Simulation summary

## (101)-oriented alpha-cristobalite SiO<sub>2</sub> with 4.9 Q3 Si-OH surface sites per nm², band of the bend of OH bonded to Si (mixed with the Si-O stretch of OH bonded to Si; motion of the slab's own bonds; 2 modes per cell) at the reacting site before the step Mo(CO)6 → Mo(CO)5* + CO, supercell cross-section 1.6 nm²
rev-vdW-DF2 results
remark: not checked against measurements
infrared intensity (per cell, field normal to the surface): 22 km/mol

## otherwise H-covered Si(110), band of the bend of SiH bonded to three Si (the lower in wavenumber of 2 such; 2 modes per cell) at the reacting site after the step Si2H6(g) → SiH3* + SiH3* (at two bonded surface atoms (bare Ge and bare Ge)), 1.3 nm² cell
DFT-PBEsol results
remark: not checked against measurements; the product may have lower forms
infrared intensity (per cell, field normal to the surface): 0.8 km/mol

## β-phase Si<sub>3</sub>N<sub>4</sub> (0001) surface with areal densities of 6.0 NH<sub>2</sub>/nm² and 6.0 NH/nm², band of the symmetric C-H stretch of CH2 bonded to C and N (mixed with the symmetric C-H stretch of CH3 bonded to N; one mode per cell) at the reacting site before the step N-Hf(NH2)(NEtMe)2* + NH3 → N-Hf(NH2)2(NEtMe)* + HNEtMe (earlier: Hf(NEtMe)4 binds at N-H and loses NEtMe as HNEtMe, then NH3 replaces the grafted group's NEtMe with NH2, releasing HNEtMe), supercell cross-section 1.5 nm²
rev-vdW-DF2 results
remark: not checked against measurements
infrared intensity (per cell, field normal to the surface): 0.0 km/mol